First-principles data

P on Si's site in 3C-SiC [F-43m] (charge +1, no free-carrier scattering, 1e20 defects/cm³) was studied in PBEsol (partly with r2SCAN force constants) + T-matrix and Boltzmann transport (remark: the same calculation in r2SCAN missed its lab check on dopants that give free carriers; the defect's scattering is probably a little low), where its average rate of phonon scattering by defects at 2 THz from bond-stiffness changes alone equals 0.0040 ns⁻¹, its average rate of phonon scattering by defects at 3 THz from bond-stiffness changes alone equals 0.021 ns⁻¹, its average rate of phonon scattering by defects at 4 THz from bond-stiffness changes alone equals 0.083 ns⁻¹, its average rate of phonon scattering by defects at 6 THz from bond-stiffness changes alone equals 0.88 ns⁻¹, its average rate of phonon scattering by defects at 8 THz from bond-stiffness changes alone equals 5.1 ns⁻¹ and its average rate of phonon scattering by defects at 12 THz from bond-stiffness changes alone equals 9.6 ns⁻¹.
Within r2SCAN + T-matrix and Boltzmann transport, N substituting for O (NO) in magnesia [Fm-3m] (1 × 10²⁰ cm⁻³ neutral defects, each with 1 unpaired spin) (remark: this method missed its lab check; leaves out scattering by the defect's spin or reorientation; the change in the bonds probably reaches beyond the atoms calculated) is found to have an average rate of phonon scattering by defects at 2 THz from bond-stiffness changes alone of 0.62 ns⁻¹, an average rate of phonon scattering by defects at 3 THz from bond-stiffness changes alone of 3.7 ns⁻¹, an average rate of phonon scattering by defects at 4 THz from bond-stiffness changes alone of 15 ns⁻¹, an average rate of phonon scattering by defects at 6 THz from bond-stiffness changes alone of 78 ns⁻¹, an average rate of phonon scattering by defects at 8 THz from bond-stiffness changes alone of 60 ns⁻¹ and an average rate of phonon scattering by defects at 12 THz from bond-stiffness changes alone of 75 ns⁻¹.
Cr on Ga's site in beta-Ga2O3 [C2/m] (octahedral Ga site, neutral, 3 unpaired electrons, 1e20 defects/cm³) was studied in PBEsol (partly with r2SCAN force constants) + T-matrix and Boltzmann transport (remark: the same calculation in r2SCAN missed its lab check; leaves out scattering by the defect's spin or reorientation), where its average rate of phonon scattering by defects at 1.5 THz from bond-stiffness changes alone equals 0.16 ns⁻¹, its average rate of phonon scattering by defects at 2 THz from bond-stiffness changes alone equals 0.70 ns⁻¹, its average rate of phonon scattering by defects at 3 THz from bond-stiffness changes alone equals 2.9 ns⁻¹, its average rate of phonon scattering by defects at 4 THz from bond-stiffness changes alone equals 15 ns⁻¹ and its average rate of phonon scattering by defects at 6 THz from bond-stiffness changes alone equals 19 ns⁻¹.
O at an interstitial site (O<sub>i</sub>) in c-boron arsenide (with 1 × 10²⁰ cm⁻³ of charge-neutral defects) was studied in HSE06 (partly with r2SCAN force constants) + T-matrix and Boltzmann transport (remark: the same calculation in r2SCAN missed its lab check; from a small supercell, whose images affect the defect strongly; rough, as an atom is too loosely held to be harmonic), where its average rate of phonon scattering by defects at 1.5 THz from bond-stiffness changes alone equals 0.064 ns⁻¹, its average rate of phonon scattering by defects at 2 THz from bond-stiffness changes alone equals 1.3 ns⁻¹, its average rate of phonon scattering by defects at 3 THz from bond-stiffness changes alone equals 13 ns⁻¹, its average rate of phonon scattering by defects at 4 THz from bond-stiffness changes alone equals 21 ns⁻¹, its average rate of phonon scattering by defects at 6 THz from bond-stiffness changes alone equals 38 ns⁻¹ and its average rate of phonon scattering by defects at 8 THz from bond-stiffness changes alone equals 32 ns⁻¹.
Within HSE06 (partly with r2SCAN force constants) + T-matrix and Boltzmann transport, O at an interstitial site (O<sub>i</sub>) in 2H-aluminum nitride (net charge +1, 1 unpaired e⁻, 1E20 defects/cc, free-carrier scattering omitted) (remark: the same calculation in r2SCAN missed its lab check on dopants that give free carriers; the defect's scattering is probably a little low; leaves out scattering by the defect's spin or reorientation) is found to have an average rate of phonon scattering by defects at 2 THz from bond-stiffness changes alone of 0.27 ns⁻¹, an average rate of phonon scattering by defects at 3 THz from bond-stiffness changes alone of 1.7 ns⁻¹, an average rate of phonon scattering by defects at 4 THz from bond-stiffness changes alone of 7.1 ns⁻¹, an average rate of phonon scattering by defects at 6 THz from bond-stiffness changes alone of 98 ns⁻¹, an average rate of phonon scattering by defects at 8 THz from bond-stiffness changes alone of 100 ns⁻¹ and an average rate of phonon scattering by defects at 12 THz from bond-stiffness changes alone of 60 ns⁻¹.
Within PBEsol (partly with r2SCAN force constants) + T-matrix and Boltzmann transport, vanadium on a lattice site in diamond (carbon) (1 × 10^20 defects per cm^3, each with charge -1 and 2 unpaired electrons, no phonon scattering by free carriers) (remark: the same calculation in r2SCAN missed its lab check on dopants that give free carriers; leaves out scattering by the defect's spin or reorientation; from a small supercell, whose images affect the defect strongly) is found to have an average rate of phonon scattering by defects at 4 THz from bond-stiffness changes alone of 0.70 ns⁻¹, an average rate of phonon scattering by defects at 6 THz from bond-stiffness changes alone of 4.4 ns⁻¹, an average rate of phonon scattering by defects at 8 THz from bond-stiffness changes alone of 23 ns⁻¹, an average rate of phonon scattering by defects at 12 THz from bond-stiffness changes alone of 240 ns⁻¹, an average rate of phonon scattering by defects at 16 THz from bond-stiffness changes alone of 180 ns⁻¹ and an average rate of phonon scattering by defects at 24 THz from bond-stiffness changes alone of 110 ns⁻¹.